Calculated properties

Cu [Fm-3m]; PBEsol on rescaled r2SCAN geometries (remark: not checked against measurements); bulk Sharvin conductance per unit area in the [12̄1] direction at room temperature 1.14 ×10¹⁵ S/m²
NiSi [Pnma]; DFT (r2SCAN) (remark: not checked against measurements); bulk Sharvin conductance per unit area in the [001] direction at room temperature 0.502 ×10¹⁵ S/m²
MoP [P6̄m2]; DFT (r2SCAN) (remark: not checked against measurements); bulk Sharvin conductance per unit area in the [101̄0] direction at room temperature 0.593 ×10¹⁵ S/m²
RuSi [Pm3̄m]; RPBE on rescaled r2SCAN geometries (remark: not checked against measurements); bulk Sharvin conductance per unit area in the [011] direction at room temperature 0.441 ×10¹⁵ S/m²
TaSi₂ [P6₂22]; DFT (r2SCAN) (remark: not checked against measurements); bulk Sharvin conductance per unit area in the [112̄0] direction at room temperature 0.373 ×10¹⁵ S/m²
AlCo [Pm3̄m]; RPBE on rescaled PBEsol geometries (remark: not checked against measurements); bulk Sharvin conductance per unit area in the [12̄1] direction at room temperature 0.429 ×10¹⁵ S/m²
NiSi₂ [Fm3̄m]; RPBE on rescaled r2SCAN geometries (remark: not checked against measurements); bulk Sharvin conductance per unit area in the [12̄1] direction at room temperature 0.620 ×10¹⁵ S/m²
Mo [Im3̄m]; DFT (r2SCAN) (remark: not checked against measurements); bulk Sharvin conductance per unit area in the [100] direction at room temperature 1.23 ×10¹⁵ S/m²
AlMo₃ [Pm3̄n]; PBEsol on rescaled r2SCAN geometries (remark: not checked against measurements); bulk Sharvin conductance per unit area in the [010] direction at room temperature 0.556 ×10¹⁵ S/m²
CoSi₂ [Fm3̄m]; PBEsol on rescaled r2SCAN geometries (remark: not checked against measurements); bulk Sharvin conductance per unit area in the [101̄] direction at room temperature 0.804 ×10¹⁵ S/m²
TaN [P6̄m2]; PBEsol on rescaled r2SCAN geometries (remark: not checked against measurements); bulk Sharvin conductance per unit area in the [12̄10] direction at room temperature 0.0464 ×10¹⁵ S/m²
AlIr [Pm3̄m]; PBEsol on rescaled r2SCAN geometries (remark: not checked against measurements); bulk Sharvin conductance per unit area in the [110] direction at room temperature 0.321 ×10¹⁵ S/m²
AlRu [Pm3̄m]; PBEsol on rescaled r2SCAN geometries (remark: not checked against measurements); bulk Sharvin conductance per unit area in the [010] direction at room temperature 1.28 ×10¹⁵ S/m²
IrSi [Pnma]; PBEsol + non-self-consistent spin-orbit coupling on rescaled r2SCAN geometries (remark: not checked against measurements); bulk Sharvin conductance per unit area in the [100] direction at room temperature 0.193 ×10¹⁵ S/m²
Os [P6₃/mmc]; RPBE on rescaled r2SCAN geometries (remark: not checked against measurements); bulk Sharvin conductance per unit area in the [11̄00] direction at room temperature 1.12 ×10¹⁵ S/m²
RhSi [Pnma]; PBEsol + non-self-consistent spin-orbit coupling on rescaled r2SCAN geometries (remark: not checked against measurements); bulk Sharvin conductance per unit area in the [010] direction at room temperature 0.375 ×10¹⁵ S/m²
TiSi₂ [Fddd], a shortest, b intermediate, c longest; PBEsol on rescaled r2SCAN geometries (remark: not checked against measurements); bulk Sharvin conductance per unit area in the [11̄0] direction at room temperature 0.624 ×10¹⁵ S/m²
Ir [Fm3̄m]; PBEsol on rescaled r2SCAN geometries (remark: not checked against measurements); bulk Sharvin conductance per unit area in the [100] direction at room temperature 2.06 ×10¹⁵ S/m²
PtSi [Pnma]; RPBE on rescaled r2SCAN geometries (remark: not checked against measurements); bulk Sharvin conductance per unit area in the [100] direction at room temperature 0.434 ×10¹⁵ S/m²
AlPt [P2₁3]; PBEsol on rescaled r2SCAN geometries (remark: not checked against measurements); bulk Sharvin conductance per unit area in the [111] direction at room temperature 0.208 ×10¹⁵ S/m²